DFT results

C8H8O5 [P-1] by r2SCAN+rVV10 shifted to the HSE06 gap -> refractive index at 589 nm for light polarized at 27° to a 1.48, refractive index at 589 nm for light polarized at 38° to b 1.78, refractive index at 589 nm at 29° to the c axis 1.84
F2Pd [P21/c, #14] by r2SCAN shifted to the HSE06 gap -> principal refractive index at 589 nm (axis close to the bc-plane normal) 1.83, refractive index at 589 nm at 8° to the c axis 2.06, n_b(589 nm) 2.08
BrITl [I4/mmm, #139] by r2SCAN shifted to the HSE06 gap with spin–orbit coupling -> n(E ⊥ c) at 589 nm 2.20, n (E ∥ c, λ = 589 nm) 3.60
anti-K2NiF4-type Ca4OSb2 by r2SCAN+rVV10 shifted to the HSE06 gap -> n(E ⊥ c) at 589 nm 3.30, n (E ∥ c, λ = 589 nm) 3.12
CoO8P2Sb [P-1, #2] by r2SCAN+U shifted to the HSE06 gap -> refractive index at 589 nm for light polarized at 38° to a 1.79, refractive index at 589 nm at 13° to the c axis 1.84, refractive index at 589 nm for light polarized at 43° to b 1.84
CaFe2O4-type BaLa2O4 by r2SCAN shifted to the HSE06 gap -> n_a(589 nm) 2.02, n_b(589 nm) 2.05, n (E ∥ c, λ = 589 nm) 2.04
ScTbTe4Tl2 [P2/m, #10] by r2SCAN+rVV10 shifted to the HSE06 gap -> n_b(589 nm) 3.81, principal refractive index at 589 nm (axis close to the bc-plane normal) 3.83, refractive index at 589 nm at 7° to the c axis 3.91
C4H8N2O [P21/c, #14] by r2SCAN+rVV10 shifted to the HSE06 gap -> refractive index at 589 nm for light polarized at 14° to a 1.54, refractive index at 589 nm at 11° to the c axis 1.68, n_b(589 nm) 1.71
Cs2O8S2 [P21/c, #14] by r2SCAN shifted to the HSE06 gap -> n_b(589 nm) 1.54, refractive index at 589 nm at 55° to the c axis 1.54, refractive index at 589 nm for light polarized at 20° to a 1.63
CdO6RhSr2 [P21/c, #14] by r2SCAN shifted to the HSE06 gap -> n_b(589 nm) 2.63, refractive index at 589 nm for light polarized at 50° to a 2.77, refractive index at 589 nm at 15° to the c axis 3.03
Ag2HfTeO6 [R3] by r2SCAN shifted to the HSE06 gap -> n(E ⊥ c) at 589 nm 2.11, n (E ∥ c, λ = 589 nm) 2.07
Li3PaS4 [P2/c, #13] by r2SCAN shifted to the HSE06 gap -> n_a(589 nm) 2.53, n_b(589 nm) 2.63, refractive index n for 589 nm light polarised normal to (001) 2.66